crystal	space group	system	method	result
Pt2GaS3 (platinum gallium sulfide)	Cm, monoclinic	-	hybrid DFT (HSE06)	density of states within about 0.4 eV of the Fermi level 0.191 states/eV per atom
TiMo3SSe7	Cm, monoclinic	at 1 GPa	DFT (LDA)	density of states within about 0.4 eV of the Fermi level 0.365 states/eV per atom
Hf7AlC2N2	Pmm2, orthorhombic	at 4 GPa	BEEF-vdW	density of states within about 0.4 eV of the Fermi level 0.487 states/eV per atom
Li2CaAsP	Fmm2, orthorhombic	I4mm configuration	WC	density of states within about 0.4 eV of the Fermi level 0.179 states/eV per atom
ordered HgGe0.5Si0.5As2	P1, triclinic	-	DFT (r2SCAN)	density of states within about 0.4 eV of the Fermi level 0.205 states/eV per atom
SnPt4S7Se3	P3m1, trigonal	at 1.5 GPa	OFR2	density of states within about 0.4 eV of the Fermi level 0.112 states/eV per atom
HfTa2VS8 (hafnium tantalum vanadium sulfide)	P2/m, monoclinic	-	HSE06+D3(BJ)	density of states within about 0.4 eV of the Fermi level 0.173 states/eV per atom; spin polarisation near the Fermi level -2.90 %; largest spin moment on one atom 1.779 μB
InSb (indium antimonide)	Cmcm, orthorhombic	under +3% shear between [010] and [100]	hybrid DFT (HSE06)	density of states within about 0.4 eV of the Fermi level 0.329 states/eV per atom